DFT results

HISS predicts that an O vacancy with added NH near the a-HfO2/a-In2O3 interface (in the amorphous HfO2, 2.0 Å away from interface 1) (remark: one site in one model; not checked against measurements) has a NH binding energy (positive = bound) vs. the free radical, charge state 0 before and after of 5.32 eV.